DFT results

PET-OMat-S (machine-learned potential) gives NiRuCu6 (P4/mmm, No. 123) a B_0 of 167 GPa.
PET-OMat-S (machine-learned potential) predicts that ordered In0.4Ga0.6Sb (Cm, No. 8) has a B_0 of 40 GPa.
MACE-MPA-0 (machine-learned potential) predicts that Ga2AlB2As5 (P1, No. 1) has a B_0 of 72 GPa.
DFT-PBEsol predicts that BaPd2Ga (Pmmn, No. 59) has a B_0 of 56 GPa.
SevenNet-l3i5 (machine-learned potential) predicts that Ti6IrPd (Pm-3) has a B_0 of 161 GPa.
vdW-DF-cx predicts that CsK2I3 (P-3m1, No. 164) has a B_0 of 12 GPa.
DFT-r2SCAN predicts that Ni2CuSn (P4/mmm, No. 123) has a B_0 of 167 GPa.
PET-OMat-S (machine-learned potential) gives Mo4Mn5CrCo2 (C2/m, No. 12) a B_0 of 247 GPa.
DFT-r2SCAN predicts that TlVN2 (Fd-3m, No. 227) has a B_0 of 120 GPa.
rVV10 predicts that CdI2-type ZrSe2 (pressurized to 0.5 GPa) has a B_0 of 39 GPa.
SevenNet-l3i5+D3(BJ) (machine-learned potential) predicts that In6GaAs7 (R3, No. 146) has a B_0 of 56 GPa.
DFT-PBEsol predicts that Pt7Ni (Fm-3m, No. 225) has a B_0 of 278 GPa.